Task: estimate the PET-OMat-S (machine-learned potential) result for a neutral gallium-on-palladium antisite defect (Ga_Pd) (site 2 of 3) in Ba2Pd4GaSb3 (P-4m2, No. 115) (30-atom supercell, elemental reference states).
Answer: E_f 0.50 eV

Q: What does HSE06 hybrid DFT give for a neutral barium-on-calcium antisite defect (Ba_Ca) (next to 3 Ba, 6 Ca and 3 Sr) in BaSr2Ca4 (P3m1, No. 156) (28-atom supercell, elemental reference states) (remark: doubtful: it includes the strain energy of another functional's geometry)?
A: The E_f is 0.04 eV.

Q: What does BLYP give for boron-site carbon (C_B) in Y2Ir4RhB4 (Fmmm, No. 69) (dopant: C, 25%) (remark: doubtful: the average over energy may be far from the value at the Fermi level itself, and can even change the other way)?
A: The density of electronic states g(E) within roughly 0.4 eV on either side of the Fermi level is 0.353 states/eV per atom.

Task: estimate the MS0 result for nitrogen-site sulfur (S_N) (next to 2 Fe) in Ca2FeN2 (C2/m, No. 12) (1 out of 12) (remark: not the ground state; doubtful: it includes the strain energy of another functional's geometry).
Answer: ΔE_sub -1.14 eV